crystal & space group & system & method & remark & result \\
\hline
NiSi(010) slab with one Ga atom substituted at the Ni site 5.0 Å below its Ni/Si-terminated surface & - & b < a < c setting & rev-vdW-DF2 & this method missed its lab check on pure metals & Ga_Ni defect formation energy with chemical potentials from gas-phase GaH$_3$ minus 3/2 H$_2$ for Ga and the ferromagnetic elemental solid for Ni 0.95 eV \\
NH$_3$ on CO/Rh(111) at a precoverage of 9.9 CO/nm² & - & A = 1.01 nm² & RPBE//rev-vdW-DF2 & the same calculation in rev-vdW-DF2 missed its lab check on clean surfaces & energy of adsorption (negative = exothermic) -0.56 eV; ΔΔE_ads vs. clean surface (positive = weaker binding) 0.03 eV \\
β-Ga2O3 & C2/m & Li on Ga's site next to Si on Ga's site, charge 0, spin 1/2, on the Ga site with 4 O at a mean 1.84 Å and the Ga site with 4 O at a mean 1.84 Å, about C1 symmetry, nucleus: Ga with 6 O at 1.93 to 2.08 Å, 2.01 Å from the atom with the most spin & r2SCAN on HSE06 geometries & - & C$_Q$(⁶⁹Ga) 10.3 MHz; Voronoi spin population of the atom -0.007 electrons \\
α-cristobalite SiO2(101) with 4.9 single silanols per nm² & - & reaction O-AlMe2* + tBuOH → O-AlMe(OtBu)* + CH4 (co-reactant's ligand exchange; following O-H* + AlMe3 → O-AlMe2* + CH4; the grafted Al is bonded to one O and one OH of the surface), 1.63 nm² cell & RPBE//r2SCAN+rVV10 & not checked against measurements & ΔE$_{ads}$ of the pre-reaction complex (negative when bound) -0.29 eV; reaction energy from separated reactants to separated products -1.00 eV; energy of reaction ΔE$_r$ at the most favourable site studied (reactants and products both separated) -1.47 eV; reaction energy from isolated reactants to adsorbed products (before desorption) -0.84 eV; desorption energy of the gaseous byproduct -0.16 eV \\
the gas-phase dissociative ionization e⁻ + GeMe3(NiPr2) → GeMe3⁺ + NiPr2 + 2 e⁻ & - & - & PBE0-D3(BJ)//ωB97X-D3(BJ) & not checked against measurements & thermodynamic threshold (T = 0 K) 9.22 eV \\
rs-GaN with 25 cation% Ca and 25 cation% Sn & - & stress-free, Ga$_{24}$Ca$_{12}$Sn$_{12}$N$_{48}$ SQS supercell, one configuration & r2SCAN+rVV10 & not checked against measurements & unit-cell edge length a 4.536 angstrom \\
the reaction Ir(Me-amd)(CO)2* → Ir(CH3NC(CH3)NCH2)(CO)2* + H* on Ir(111) precovered with 23.0 B per nm² & - & 1.61 nm² cell, Me-amd: N,N'-dimethylacetamidinate & optB88-vdW//rev-vdW-DF2 & the same calculation in rev-vdW-DF2 missed its lab check on clean surfaces' barriers; the surface itself rearranges; the layer rearranges into a lower form than its reference; the search may have missed a lower arrangement of the layer; it binds differently on the clean surface & change in transition-state energy from the clean surface, with both energies relative to the gas 0.94 eV \\
a 6-atom Cu cluster on bare Ge(100), with buckled dimers (p(2×2)) & - & lowest form found, unreacted with the surface & r2SCAN+rVV10 & this method missed its lab check; rests on an intact structure that is metastable against reacting with the surface & E$_f$/atom, referenced to the bulk metal 0.71 eV; cohesive energy per atom of the adsorbed cluster, including its bonding to the surface, vs. free atoms (positive = bound) 3.42 eV \\
monoclinic hafnium dioxide & - & S–vacancy defect pair (S$_{O}$–Vac$_{O}$), charge -1, spin 1/2, on the O site with 3 Hf at a mean 2.08 Å and the O site with 3 Hf at a mean 2.08 Å, about C1 symmetry, nucleus: S with 4 Hf at 2.37 to 3.03 Å and 1 O at 2.72 Å, part of the defect, 2.37 Å from the atom with the most spin & r2SCAN on HSE06 geometries & this charge is never the stable one; the isotropic part lacks core polarization & ³³S Fermi contact hyperfine coupling -1.15 MHz; ³³S axial hyperfine coupling constant b (where A∥ = a + 2b) 0.65 MHz \\
reaction W(C6H6)2(g) + 12 N2O(g) → W(s) + C6H6(g) + 6 CO2(g) + 3 H2(g) + 12 N2(g) & - & - & ωB97M-V with measured sublimation enthalpies & this method missed its lab check & change in enthalpy on reaction, ΔH, at 298 K -38.68 eV \\
(2×1)-reconstructed Si(100) surface with one Si–OH and one Si–H per dimer, all Si–OH on the same side of the row & - & surface O atom (bonded to Si, and to Si of the adsorbate; 0.1 Å below the adsorbate-free surface's top heavy atom; one of 2 alike) beside the adsorbed product of the step O-H* + O-SiH2Cl* → (O)2SiH2* + HCl (earlier: SiH2Cl2 binds at O-H and loses Cl as HCl), surface coverage 0.85 nm⁻² & r2SCAN ΔSCF on r2SCAN+rVV10 geometries & its lab check passed, but had no case like this; the surface is metastable, as it has a lower form; the product may have lower forms & O 1s BE (vs. E$_{vac}$ of the adsorbate-free surface, one-point calibration to experiment) 536.03 eV \\
InP (indium(III) phosphide) & - & In-on-P antisite defect, charge -1, spin 1/2, about Cs symmetry, nucleus: In with 3 P at 2.58 Å and 1 In at 2.63 Å, 2.63 Å from the atom with the most spin & r2SCAN on HSE06 geometries & the isotropic part lacks core polarization; in a test radical the isotropic part was over 25% off the all-electron value & isotropic hyperfine coupling constant a$_{iso}$ for ¹¹⁵In -110 MHz; anisotropic ¹¹⁵In hyperfine interaction constant b (A∥ = a + 2b) -1.41 MHz \\
Al$_7$BN$_8$ & #8 & Mn at the B position, ordered alloy & r2SCAN with HSE06 band edges & this method missed its lab check & highest stable charge state 2 e; minimum stable charge q$_{min}$ -1 e \\
amorphous In-Ga-O with In:Ga = 1:1 & - & O atom (bonded to 1 In and 2 Ga; 3.96 Å from the defect) at an O vacancy (charge 0; the missing O was bonded to 3 In and 1 Ga; nearest metals In at 1.7 Å, In at 2.0 Å, In at 2.4 Å, Ga at 2.4 Å and Ga at 3.4 Å) & LAK on r2SCAN geometries & such values missed their lab check; a learned potential made the glass; the sign means little, as η is near 1 & ¹⁷O QCC (C_Q) -3.71 MHz \\
Fe_5 on clean GaAs(110) & - & energetically best mounded or standing shape & r2SCAN+rVV10 & the heaped form may be barely stable, or a saddle & shortest Fe-Fe distance in the cluster 2.27 angstrom; shortest adsorbate–As(surface) distance 2.40 angstrom; net atomic charge summed over the cluster, Bader method 1.42 e; cluster net spin magnetic moment from Hirshfeld analysis 15.4 Bohr magnetons; cluster–support adhesion energy, E$_{adh}$ (gas-phase cluster fixed in the adsorbed geometry as reference, positive for binding) 6.53 eV \\
cleavage of the Si–N bond by aqueous H$_2$PO$_4$⁻ in the Si(CH$_3$)(OH)$_2$-NHSiH$_3$ cluster model of SiCN & - & associative attack at 1 molar etchant, with 3 more water molecules included explicitly & r2SCAN-D4/SMD//B3LYP-D4 & this method missed its lab check; ωB97M-V's Si-N barriers are far below those from measured etch rates & activation free energy at 25 °C (largest rise from the reactants or any earlier minimum) 56.5 kJ mol⁻¹; log₁₀(k$_{TST}$/s⁻¹) per bond (25 °C, [etchant] = 1 M) 2.9 \\
clean Cu(100) & - & surface Cu atom (bonded to H and 8 Cu; level with the adsorbate-free surface's top heavy atom; one of 3 alike) beside reacted GeH4 (split into GeH3 (on Cu) and H (on Cu)), surface coverage 0.99 nm⁻² & r2SCAN+rVV10 & other products may be lower & bonded Cu–H distance 1.89 angstrom; min. Cu-Cu bond distance 2.46 angstrom; largest bond length d(Cu–Cu) 2.53 angstrom \\
GaP & F-43m & recoiling Ga atom, bonded to 4 P, 144-atom cell at 0 K, kicked about 3° off [111], 3° from pointing at a bonded neighbour, on a line that passes 0.1 Å from the P atom 2.4 Å ahead, one trajectory after a recoil of 14.3 eV & DFT (r2SCAN) & not checked against measurements & stored energy of the relaxed damage 7.16 eV \\
acetic acid adsorbed on bare 4H-SiC(11-20) & - & coverage 0.93 per nm², reacted: split into C2H3O2 (on C and Si) and H (on C), 1 O-H bond opened & HSE06-D3//r2SCAN+rVV10 & the same calculation in r2SCAN+rVV10 missed its lab check; other products may be lower & adsorption energy with surface reaction, referenced to the gas-phase molecule (exothermic negative) -5.28 eV \\
surface-hydroxylated (0001) α-Al$_2$O$_3$ (areal density of bridging OH = 15.3 nm⁻²) & - & Zr atom (in ClZr; bonded to Cl, and to 3 O of the surface) of the adsorbed product of the step O-H* + (O)2ZrCl2* → (O)3ZrCl* + HCl (earlier: ZrCl4 binds at O-H and loses Cl as HCl, then the grafted group loses Cl as HCl to another O-H), surface coverage 0.73 nm⁻² & HSE06 ΔSCF on r2SCAN+rVV10 geometries & its lab check passed, but had no case like this; its calibration, in a metal, may not carry over; the product may have lower forms; less sure for a transition metal in a compound & Zr 3d5/2 BE (vs. E$_{vac}$ of the adsorbate-free surface, one-point calibration to experiment) 185.49 eV \\
Au (gold) & #225 & B–vacancy defect pair (B$_{i}$–Vac$_{Au}$) & r2SCAN + defect scattering theory & another form has nearly the same energy & dilute-limit defect resistivity per at.% 5.93 μΩ cm per at.% \\
a-La$_2$Si$_2$O$_7$ & - & reaction Si-O + HF → Si-F + H-O of one molecule with one Si-O bond, for cleavage of one typical 1.61 Å bond between the Si under attack (bound to 4 O) and the departing O (bound to 1 Si and 3 La, at 94°, 96° and 145° to that bond) & r2SCAN+rVV10 & this method missed its lab check on reaction energies; a learned potential made the glass; other bonds change too; the search is unsure in glasses with a metal; the attacked bond doesn't fully break & overall reaction energy from the free gas molecule and guest-free glass to the product (negative if downhill) 0.45 eV \\
gas-phase reaction CH3CH2N(CH3)CH3 → CH3CH2NCH3 + CH3 & - & - & r2SCAN-D4//PBE0-D3(BJ) & not checked against measurements & 298 K enthalpy of reaction 284.4 kJ mol⁻¹ \\
cleavage of adsorbed HCOOH to adsorbed COOH plus adsorbed H on Mo(110) precovered to 1.1 PhMe per nm² & - & A = 1.75 nm² & harmonic transition-state theory on rev-vdW-DF2 & this method missed its lab check on clean surfaces' barriers; the barrier may be too high, as the path starts above the reactants' lowest state; any barrier to entering the layer is left out & base-10 logarithm of the reaction probability per incident gas molecule at 300 °C, if not blocked by the layer 0.0 \\